Simulation summary

When CuInP₂S₆-structured CuInP₂S₆ in the monolayer limit (unpolarized state clamped to the polar lattice, -1% equibiaxial strain) is calculated with r2SCAN (remark: not checked against measurements), the ΔE relative to the polar state is 274.38 meV per 10-atom cell.